Computed values

Calculations on a regular Si atom (as a self-trapping site) near the interface of HfO2/SiO2 on Si(001) (model 2) (1.9 Å into the amorphous SiO2 from interface 1, the upper (001) face of Si against SiO2, at a site bonded to 4 O) with HISS (remark: one site in one model; shallow levels aren't counted) yield a Fermi-level-independent charge state within the band gap of Si of 0.00 e. Calculations on interstitial H near the interface of SiO2 on Si(001) under 1.5% biaxial compression (1.4 Å into the amorphous SiO2 from interface 1, bonded to 1 Si at charge +1, bonded to 1 O at charge -1) with HSE (remark: one site in one model; shallow levels aren't counted) yield a Fermi-level-independent charge state within the band gap of Si of 1 e. Calculations on Si_3≡Si• + Cl near the Al2O3/Si(001) interface (0.6 Å into the Si from interface 2, the lower (001) face of Si against Al2O3) with r²SCAN (remark: one site in one model; shallow levels aren't counted; a lower structure may be missing) yield a Fermi-level-independent charge state within the band gap of Si of 0.00 e. Calculations on As replacing the dangling-bond Si (backed by two Si and one O) near HfO2 on Si(001) (0.6 Å into the Si from interface 2, the lower (001) face of Si against HfO2) with HSE (remark: one site in one model; shallow levels aren't counted) yield a Fermi-level-independent charge state within the band gap of Si of 0.00 e. With HISS, we obtain for interstitial Si near the interface of Si4O5N2 on Si(001) (4.4 Å into the amorphous Si4O5N2 from interface 1, bonded to 1 N + 1 O at charge +2, bonded to 1 H + 1 N + 1 O + 1 Si at charge 0) (remark: one site in one model; shallow levels aren't counted; the defect moves or rebonds away from this site) a Fermi-level-independent charge state within the band gap of Si of 0.00 e. Calculations on V_O near an interface of Hf0.5Zr0.5O2/SiO2/Si(001) (2.2 Å into the amorphous SiO2 from interface 4, the lower (001) face of Si against SiO2, at a site bonded to 2 Si) with HISS (remark: one site in one model; shallow levels aren't counted) yield a Fermi-level-independent charge state within the band gap of Si of 0.00 e. With r²SCAN, we obtain for an O vacancy near the interface of ZrO2/SiO2 on Si(001) (0.4 Å into the amorphous SiO2 from interface 3, the second interface of SiO2 with ZrO2, at a site bonded to 1 Si + 2 Zr) (remark: one site in one model; shallow levels aren't counted) a Fermi-level-independent charge state within the band gap of Si of 0.00 e.